ordered InTe0.5S0.5 (Pmn21)
functional: r2SCAN+rVV10
K_0: 28 GPa

K3Cu3P2 (R-3m)
functional: HSE
calculated minimum direct energy gap: 2.09 eV

Li2Mg2Mn3As4 (I-42m)
functional: r2SCAN+rVV10
volume per atom: 20.0 Å3/atom

Zr2V3Al (P63/mmc)
functional: r²SCAN
maximum on-site magnetic moment: 1.46 Bohr magnetons
saturation magnetization: 0.10 T
spin polarization ratio at the Fermi energy (absolute value): 7 %
energy by which FM order is favored over the best competing order: -9 meV per magnetic atom

Na2C3O7 (C2)
functional: r²SCAN
calculated E_gap: 5.48 eV

LuWB4 (Cmmm)
functional: r²SCAN
shear modulus μ: 202 GPa
E-modulus: 472 GPa

RbIr2Si2 (I4/mmm)
functional: r²SCAN
shear modulus μ: 38 GPa
E-modulus: 90 GPa

Ti4NiAg (P4/mmm)
functional: r²SCAN
E_f: -0.16 eV/atom